DFT results

Calculations on BaO6SrTi2 (No. 6) (+1.6% biaxial strain in the (100) plane) with DFT (PBEsol) yield a longest distance from Ti to its first shell of neighbours of 2.250 Å and a strain normal to the (100) plane of -1.583 %.
Calculations on GeO6Ti2 (No. 21) with rigid-ion Morse (force field) yield a bulk modulus of 98 GPa.
With DFT (r2SCAN), we obtain for NiCO3 (R-3c) a lattice constant a of 4.597 Å, a lattice constant c of 14.62 Å, a density of 4.420 g/cm³, a mean distance to the nearest neighbour of 1.445 Å, a shortest distance from O to its first shell of neighbours of 1.290 Å and a longest distance from O to its first shell of neighbours of 1.290 Å. When it is measured, a = 4.598, c = 14.723 Å (calcite type, 299 K, X-ray diffraction) and the density is 4.389 g/cm³ (rhombohedral).
Calculations on Cd3Be3S5Se (Cm) with DFT (PBEsol) yield an energy of formation of -0.7 eV per atom.
With HSE06@PBE, we obtain for Y2O3 (P-421c) (+2.4% biaxial strain in the (110) plane, other dimensions held) a calculated smallest direct gap of 4.888 eV. In the lab, unstrained Y2O3 (Ia-3) shows a band gap of 5.6 eV (approximate).
With PBE+D3(BJ), we obtain for NbWS3Te (P3m1) (-1.5% biaxial strain in the (0001) plane) a density of states within about 0.2 eV of the Fermi level of 0.462 states/eV per atom, an energy relative to the unstrained cell of 4.007 meV/atom and a mean in-plane stress, positive in tension of -2.880 GPa.
With PBE+D3(BJ), we obtain for Mg2O5Sn3 (No. 119) (remark: doubtful: it includes the strain energy of another functional's geometry) an energy of formation of -1.6 eV per atom.
With PW91, we obtain for GeMo2Si5V (No. 107) a volume of 14 Å³ per atom.
Calculations on CdGeLu (No. 194) (on the lattice of LuAuGe) with DFT (PBEsol) yield a calculated band gap of 0.0 eV.
Calculations on Ge2O6SnTi (No. 123) with hybrid DFT (HSE06) yield a calculated band gap of 2.8 eV.
With DFT (PBEsol), we obtain for SnWO5 (Pm) an energy of formation of -1.9 eV per atom.
With DFT (PBE), we obtain for Ag6AlCo5 (No. 156) a volume of 15 Å³ per atom.
With revPBE+D3(BJ), we obtain for a sheet of Bi2S3 an ionization potential of 6.3 eV.
With DFT (PBEsol), we obtain for TiCo (Pm-3m) (+1.5% biaxial strain in the (001) plane) a volume of 13 Å³ per atom.
Calculations on GaInP2 (No. 156) (+1.5% shear strain between [11-20] and [1-100]) with HSE06@PBE yield a calculated band gap of 1.4 eV. Experiment gives unstrained GaInP2 (phase not stated) a band gap of 1.8 eV.
With DFT (PBEsol), we obtain for BCCr (No. 187) an energy of formation of 0.2 eV per atom.